N_O defect near the interface between amorphous HfO2 and the amorphous InGa3Zn2O8 beneath it (0.6 Å from interface 1 in a-InGa3Zn2O8, coordinated by 1 Ga, 1 Hf and 1 Zn) was studied in HSE06 hybrid DFT (remark: one site in one model; the glass itself may hold the carrier; includes a wider rearrangement of the stack; not converged with the cell's size; this method missed its lab check; includes rebonding), where its vertical charge transition level above the VBM of amorphous InGa3Zn2O8 (charge +2 → +1) equals 4.02 eV, its relaxation energy after the vertical transition from charge +2 to +1 equals 1.28 eV, its vertical charge transition level above the VBM of amorphous InGa3Zn2O8 (charge +1 → +2) equals 1.13 eV, its relaxation energy after the vertical transition from charge +1 to +2 equals 1.61 eV and its ΔQ (+2/+1) equals 4.7 amu^½ Å.
Within HSE06 hybrid DFT, N_O defect near the interface between amorphous Al2O3 and the amorphous InGa3Zn2O8 beneath it (0.2 Å from interface 1 in a-InGa3Zn2O8, coordinated by 1 Al, 1 Ga and 1 Zn) (remark: one site in one model; a metastable level; the glass itself may hold the carrier; includes a wider rearrangement of the stack; not converged with the cell's size; this method missed its lab check; includes rebonding) is found to have a vertical charge transition level above the VBM of amorphous InGa3Zn2O8 (charge +1 → +2) of 0.11 eV, a relaxation energy after the vertical transition from charge +1 to +2 of 2.32 eV and a ΔQ (+2/+1) of 19.5 amu^½ Å.